a (101)-oriented RhSb₂Ti₅ surface (I4/mcm, no. 140) (6.9 Å thick layer) was studied in r²SCAN, where its surface energy equals 1.66 J/m2.

Within HSE, a (110)-oriented Mg₃Y₂ surface (P4/mmm, no. 123) (5.3 Å thick layer) (remark: doubtful: it includes the strain energy of another functional's geometry) is found to have a surface energy of 0.90 J/m2.

The (100) surface of CaPt2AlSi (P4/nmm) (4.1 Å film) was studied in r²SCAN, where its surface energy equals 1.19 J/m2.

Within EAM (force field), a (100)-oriented AlNi₅Pt₆ surface (C2/m, no. 12) (6.5 Å thick layer) is found to have a surface energy of 2.40 J/m2.

Within GGA-PBEsol, a (112̄0)-oriented Al₅As₂P₂Sb surface (R3m, no. 160) (8.0 Å thick layer) is found to have a surface energy of 0.74 J/m2.

Within optPBE-vdW, the (10-10) surface of La3Pd2NiSn3 (P-62m) (13.1 Å film) (remark: doubtful: it includes the strain energy of another functional's geometry) is found to have a surface energy of 1.13 J/m2.

a (101̄0)-oriented IrRh₂Sc₃Sn₃ surface (P6̄2m, no. 189) (19.2 Å thick layer) was studied in GGA-PBEsol, where its surface energy equals 1.55 J/m2.

Within GGA-PBEsol, a (101)-oriented AuV₈ surface (I4/mmm, no. 139) (5.8 Å thick layer) is found to have a surface energy of 2.80 J/m2.

Within LDA, a (100)-oriented Ga₄GeSb₂Te surface (I4̄2m, no. 121) (9.0 Å thick layer) (remark: doubtful: it includes the strain energy of another functional's geometry) is found to have a surface energy of 0.90 J/m2.

Within r2SCAN+D3(BJ), a (100)-oriented AlAs₂In₂N surface (I4̄m2, no. 119) (5.9 Å thick layer) is found to have a surface energy of 0.96 J/m2.

Within BEEF-vdW, a (010)-oriented Be₂Se₃Zn surface (Cc, no. 9) (5.6 Å thick layer) (remark: doubtful: it includes the strain energy of another functional's geometry) is found to have a surface energy of 0.49 J/m2.

Within GGA-PBEsol, a (112̄0)-oriented AuBaGe surface (P6̄m2, no. 187) (11.1 Å thick layer) is found to have a surface energy of 0.78 J/m2.

Within TM, a (101)-oriented AgAl₅Ni₄ surface (P4/mmm, no. 123) (11.3 Å thick layer) (remark: doubtful: it includes the strain energy of another functional's geometry) is found to have a surface energy of 2.46 J/m2.

Within r²SCAN, a (112̄0)-oriented GeHgSe surface (P3m1, no. 156) (7.9 Å thick layer) (remark: doubtful: it includes the strain energy of another functional's geometry) is found to have a surface energy of 0.12 J/m2.

The (010) facet of GeS₂ (germanium(IV) sulfide) (Fdd2, no. 43) (15.0 Å thick layer) was studied in vdW-DF3-opt2 (remark: doubtful: it includes the strain energy of another functional's geometry), where its surface energy equals 0.33 J/m2.

The (11-20) surface of InAlPSb (P3m1) (8.5 Å film) was studied in WC (remark: doubtful: it includes the strain energy of another functional's geometry), where its surface energy equals 0.53 J/m2.